Computed values

According to B2GP-PLYP-D3(BJ)//ωB97X-D3(BJ), the gas-phase dissociative ionization e⁻ + Y(NHMe)3 → Y(NHMe)2⁺ + NHMe + 2 e⁻ (remark: not checked against measurements) has a 0 K thermochemical limit for the reaction of 9.08 eV.
According to ωB97M-V//ωB97X-D3(BJ), the ion-pair channel of gas-phase Ru(CO)4(py) under electron impact, e⁻ + Ru(CO)4(py) → Ru(CO)4⁻ + C5H5N•⁺ + e⁻ (py: pyridine) (remark: not checked against measurements) has a 0 K thermochemical limit for the reaction of 8.45 eV.
At the B2GP-PLYP-D3(BJ)//ωB97X-D3(BJ) level, the gas-phase dissociative electron attachment e⁻ + CoH(iPr-amd) → Co(iPr-amd)⁻ + H (iPr-amd: N,N'-diisopropylacetamidinato) (remark: not checked against measurements; a ground state's spin is unsure) shows a 0 K thermochemical limit for the reaction of 2.78 eV.
At the ωB97M-V//ωB97X-D3(BJ) level, the gas-phase dissociative electron attachment e⁻ + MnEt(CO)5 → Mn(CO)5 + C2H5⁻ (remark: not checked against measurements) shows a 0 K thermochemical limit for the reaction of 2.07 eV.